Compound; Symmetry; Method; Result
C14H19NO; P2_1, monoclinic; r2SCAN+rVV10; "energy above the convex hull 115 meV per atom; E_coh 4.72 eV per atom; ρ 1.24 g cm⁻³"
Mn1 Pb4 S5; I4, tetragonal; r2SCAN+rVV10; valence-band separation E_v1 − E_v2 within the VBM spin channel 0.09 eV